First-principles data

Task: estimate the DFT-LDA result for the In5Bi(10-10) surface in No. 155 (film thickness 6.6 Å) (remark: doubtful: the cells may differ in a second way, such as a distortion that only some of them made, so their differences needn't come from the stated change).
Answer: workfunction 4.14 eV

Task: estimate the r2SCAN meta-GGA result for a slab cut parallel to the (010) plane of Ta3Al (thickness: approx. 10 Å, indexing: ordered cell, substitution: Ga for outermost Al).
Answer: workfunction 4.45 eV

Task: estimate the PET-OMat-S (machine-learned potential) result for the P_i^× defect in NaInP in No. 12 (36-atom supercell, elemental reference states).
Answer: defect formation enthalpy ΔHf 0.92 eV

Task: estimate the r2SCAN meta-GGA result for Ba4Zn3Al in No. 25.
Answer: formation energy per atom -0.20 eV atom⁻¹

Q: What does DFT-LDA give for the (110) surface of LiMgN in F-43m (8.8 Å film)?
A: The γ_surf is 1.60 J m⁻².

Task: estimate the r2SCAN+D3(BJ) result for the V_Zn^× defect in Y3PdZn3Si2 in No. 157 (calculated in a cell of 27 atoms).
Answer: D(E) averaged from about 0.4 eV below to about 0.4 eV above EF 0.394 states/eV per atom

Task: estimate the vdW-DF result for the MgRh2Ni(100) surface in No. 119 (film thickness 3.7 Å) (remark: doubtful: it includes the strain energy of another functional's geometry).
Answer: γ_surf 1.61 J m⁻²

Q: What does DFT-LDA give for TiAl in Pmma?
A: The D(E) averaged from about 0.2 eV below to about 0.2 eV above EF is 1.113 states/eV per atom.

Q: What does SG4 give for ZrTi2Si2 in P4/mbm?
A: The mean atomic volume is 15.9 Å^3/atom.

Task: estimate the r2SCAN meta-GGA result for Ru4Rh in No. 164.
Answer: mean atomic volume 13.5 Å^3/atom

Task: estimate the DFT (PBEsol) result for the (010) surface of HCdOF in Pmn21 (11.0 Å film).
Answer: calculated band gap Eg 2.10 eV

Q: What does r2SCAN meta-GGA give for Nb4SnSe8 in No. 216?
A: The mean atomic volume is 23.3 Å^3/atom.